Calculated properties

HISS predicts that an As_Ti center in B11 AuTi (P4/nmm) (1 out of 16) has an electronic DOS in a window of about ±0.4 eV centered on the Fermi energy of 0.336 states/eV per atom.
GAM predicts that a B_C center in AlV4C2 (Cmcm) (1 out of 12) has an electronic DOS in a window of about ±0.4 eV centered on the Fermi energy of 0.659 states/eV per atom.
r²SCAN gives a neutral Au_Mn center in Au2MnNb (P4/mmm) (32-site supercell) an electronic DOS in a window of about ±0.4 eV centered on the Fermi energy of 0.566 states/eV per atom, a spin polarization P close to the Fermi level of 0.41 %, a total magnetic moment per cell of 4.589 μB and a largest local spin magnetic moment μ_spin of 4.100 μB.
HISS predicts that BaSi2 (P6/mmm) has an electronic DOS in a window of about ±0.4 eV centered on the Fermi energy of 0.448 states/eV per atom.